Computed values

formula & method & work function [eV] \\
\hline
Cu(100) under 1.5% of biaxial tension & PBEsol & 4.6 \\